Calculated properties

| compound | space group | case | theory | remark | result |
|---|---|---|---|---|---|
| aqueous-phase H3PO4 attack cleaving the B–O linkage of a B(OH)2-OSi(OH)3 cluster representing borosilicate glass | - | plus 4 explicit H2O, etchant conc. 1 M, proceeding associatively | LC-ωPBE-D3(BJ)/SMD//B3LYP-D4 | this method missed its lab check | product-complex free energy at 25 °C, referenced to the free reactants 34.7 kJ mol⁻¹ |
| tetragonal GeO2 | - | Ru at the Ge position, charge +1, spin 3/2, about D2h symmetry, nucleus: O with 2 Ge at 1.90 to 1.95 Å and 1 Ru at 1.91 Å, 1.91 Å from the atom with the most spin, mean of 4 alike | r2SCAN on HSE06 geometries | in a test radical the isotropic part was over 25% off the all-electron value | Fermi contact hyperfine coupling a_iso of ¹⁷O -6.87 MHz; anisotropic ¹⁷O hyperfine coupling constant b (A∥ = a + 2b) -6.25 MHz |
| amorphous InGaZnO4 | - | O atom (bonded to 1 In and 3 Zn; 2.71 Å from the defect) at an O vacancy with one H 2.2 Å away (charge -1; as H on metal; the missing O was bonded to 1 Ga and 2 Zn; the metals nearest to the vacant site are Zn at 1.6 Å, Ga at 1.7 Å, Zn at 1.7 Å, Zn at 2.7 Å and Zn at 3.3 Å) | HSE06 on r2SCAN geometries | such values missed their lab check; a learned potential made the glass; it may ionize in a larger cell; metals trap two of the electrons, and in HSE06 such forms are almost never as stable as charge +1; the sign means little, as η is near 1 | oxygen-17 quadrupolar coupling C_Q -2.09 MHz |
| OsAl | Pm-3m | Ti migration by the vacancy mechanism, starting from Ti on Os's site and a vacancy of Os, whose lowest pair has Ti moved to Al's site, rich limits set by the pure elements or spontaneous vacancies, ignoring other compounds | PBEsol on r2SCAN geometries | the same calculation in r2SCAN missed its lab check; an upper bound; diffusion in real samples may be far faster | activation energy of diffusion with equilibrium vacancies, Os-rich 4.14 eV; activation energy of diffusion with equilibrium vacancies, Al-rich 3.44 eV |
| monoclinic ZrO2 | P21/c | C at the O position, O site, CN = 3 (Zr), d_avg = 2.09 Å, M = 1 μB (q = +5), 0 μB (q = +4), metastable at q = +4 | HISS | it has rearranged away from the named sites; one charge is never the lowest (negative U); such values missed their lab check | emission FWHM at 0 K for electron capture in charge state +5 0.56 eV |
| a-GaZnO (Ga:Zn = 1:5) | - | O atom (bonded to 1 Ga and 2 Zn; 3.24 Å from the defect) at an O vacancy (charge +2; the missing O was bonded to 1 Ga and 2 Zn; nearest metals Zn at 2.0 Å, Zn at 2.7 Å, Ga at 2.7 Å, Zn at 2.8 Å and Zn at 3.0 Å) | LAK on r2SCAN geometries | such values missed their lab check; a learned potential made the glass; includes a lasting rearrangement of the glass; the sign means little, as η is near 1 | oxygen-17 quadrupolar coupling C_Q -3.59 MHz |
| the gas-phase addition W((CH3)3CN)2(N(CH3)2)2 + H2O → W((CH3)3CNH)((CH3)3CN)(N(CH3)2)2(OH) | - | - | PBE0-D3(BJ)//ωB97X-D3(BJ) | not checked against measurements | H(TS) − H(separated reactants) at 298 K on the singlet (S = 0) surface 28.7 kJ mol⁻¹ |
| hexagonal GaN | - | defect pair of Cd at the Ga position and F at the N position, charge state -1 | r2SCAN meta-GGA | such values missed their lab check, which had only other elements | initial-state ΔBE(Ga 2p) vs. defect-free crystal (single atom at r = 3.5 Å from defect center) -0.25 eV; initial-state ΔBE(Ga 2p) vs. defect-free crystal (single atom at r = 3.7 Å from defect center) -0.51 eV; initial-state ΔBE(Ga 2p) vs. defect-free crystal (single atom at r = 4.2 Å from defect center) -0.54 eV |